[r2SCAN+U] Sr2Co(BO3)2 (space group C2/m), at 300 K: lattice thermal conductivity within one 100 nm grain (a) = 3.0 W/(m K), lattice thermal conductivity within one 100 nm grain (b) = 3.0 W/(m K), lattice thermal conductivity within one 100 nm grain (c) = 2.6 W/(m K)
[r²SCAN] ScK3Si2O7 (space group P6_3/mmc, hexagonal), T = 300 K: lattice thermal conductivity within one 100 nm grain (a) = 2.2 W/(m K), lattice thermal conductivity within one 100 nm grain (b) = 2.2 W/(m K), lattice thermal conductivity within one 100 nm grain (c) = 2.0 W/(m K)
[r2SCAN+rVV10] TcO3F (space group P2_1/c, monoclinic), T = 300 K: lattice thermal conductivity within one 100 nm grain (b) = 1.7 W/(m K)
[r²SCAN] K2MgC2O6 (space group R-3m, rhombohedral), T = 300 K: lattice thermal conductivity within one 100 nm grain (a) = 3.5 W/(m K), lattice thermal conductivity within one 100 nm grain (b) = 3.5 W/(m K), lattice thermal conductivity within one 100 nm grain (c) = 2.0 W/(m K)
[r2SCAN+U] Ni(VO)2(PO4)2·4H2O (space group I4/m, tetragonal), T = 300 K: lattice thermal conductivity within one 100 nm grain (a) = 4.6 W/(m K), lattice thermal conductivity within one 100 nm grain (b) = 4.6 W/(m K)
[r2SCAN+U] KNiAl2(PO4)3·2H2O (space group C2/c, monoclinic), T = 300 K: lattice thermal conductivity within one 100 nm grain (a) = 1.7 W/(m K)
[r²SCAN] BaN3Cl (space group P2_1/m, monoclinic), T = 300 K: lattice thermal conductivity within one 100 nm grain (b) = 1.6 W/(m K)
[r²SCAN] BaSeO4 (space group P2_1/c, monoclinic), T = 300 K: lattice thermal conductivity within one 100 nm grain (a) = 1.6 W/(m K), lattice thermal conductivity within one 100 nm grain (b) = 1.1 W/(m K), lattice thermal conductivity within one 100 nm grain (c) = 1.4 W/(m K)